GeSe (germanium monoselenide), two-dimensional crystal, ε = +2.4% along the shortest lattice translation, zero transverse strain
functional: SevenNet-0 (machine-learned potential)
ΔE vs. the undeformed cell: 2.546 meV/atom
2D uniaxial stress σ (positive in tension): 0.795 N/m

In2GaAlSe6 (R3), +3% uniaxial strain along [0001]
functional: GGA-PBE
ΔE vs. the undeformed cell: 5.282 meV/atom
uniaxial stress σ (positive in tension): 2.382 GPa